DFT results

When an O atom (neighbours Zn at 1.91 Å (which has 4 O), In at 2.05 Å (4 O), In at 2.25 Å (6 O), In at 2.52 Å (6 O)) in low-density amorphous structure of InGaZnO4 at 5.53 grams per cubic centimetre (undefected host, quenched structure no. 6, broadening width 1 eV, energies corrected to reproduce the experimental peak in ZnO) is calculated with LAK with a full core hole on r2SCAN geometries (remark: not checked against measurements; a learned potential made the glass), the O K-edge σ_abs at peak 1 of 4 is 0.90 Mb, the σ_abs at O K-edge peak 2 of 4 is 0.89 Mb, the O K-edge NEXAFS cross section at the 3rd of 4 maxima is 0.45 Mb and the maximum cross-section of the 4th of 4 peaks in the O K-edge absorption spectrum is 0.44 Mb.
We ran r2SCAN with half a core hole on an O atom (neighbours In at 2.07 Å (which has 5 O), In at 2.08 Å (5 O), In at 2.22 Å (6 O)) in In2O3 (amorphous) (undefected host, quenched structure no. 7, broadening width 1 eV, energies corrected to reproduce the experimental peak in ZnO) (remark: not checked against measurements; a learned potential made the glass) and found that its O K-edge σ_abs at peak 1 of 2 is 0.97 Mb and its σ_abs at O K-edge peak 2 of 2 is 1.03 Mb.